{"formula": "TiSi2", "sg": "P6222, hexagonal", "case": "C40 structure, in shear on (0001) along [-12-10], other stresses relaxed", "xc": "r2SCAN", "remark": "past the first instability in r2SCAN", "deformation energy (27% strain in shear) [meV atom⁻¹]": 245.4, "deformation energy (28% strain in shear) [meV atom⁻¹]": 259.3, "deformation energy (28.9% strain in shear) [meV atom⁻¹]": 271.7, "deformation energy (29.8% strain in shear) [meV atom⁻¹]": 283.5, "deformation energy (31.5% strain in shear) [meV atom⁻¹]": 307.1}
{"formula": "Al3Sc", "sg": "Pm-3m", "case": "L12 structure, in compression along [111], other stresses relaxed", "xc": "r2SCAN", "stored elastic energy at 12% strain in compression [meV atom⁻¹]": 188.6}
{"formula": "InP", "sg": "F-43m, cubic", "case": "ordered alloy with nitrogen at a site fraction x = 1/8 on the phosphorus sublattice, neutral In8P7N cell of symmetry F-43m, in shear on (111) along [11-2], other stresses relaxed", "xc": "r2SCAN", "deformation energy (21% strain in shear) [meV atom⁻¹]": 69.8, "deformation energy (24.5% strain in shear) [meV atom⁻¹]": 90.6, "deformation energy (28% strain in shear) [meV atom⁻¹]": 112.8, "deformation energy (31.5% strain in shear) [meV atom⁻¹]": 136.1, "deformation energy (33.2% strain in shear) [meV atom⁻¹]": 147.7, "deformation energy (35% strain in shear) [meV atom⁻¹]": 158.7}
{"formula": "Ag", "sg": "Fm-3m, cubic", "case": "in shear on (001) along [110], other stresses relaxed", "xc": "r2SCAN", "remark": "past the first instability in r2SCAN", "deformation energy (14% strain in shear) [meV atom⁻¹]": 38.8, "deformation energy (17.5% strain in shear) [meV atom⁻¹]": 55.6, "deformation energy (21% strain in shear) [meV atom⁻¹]": 73.0, "deformation energy (24.5% strain in shear) [meV atom⁻¹]": 90.0}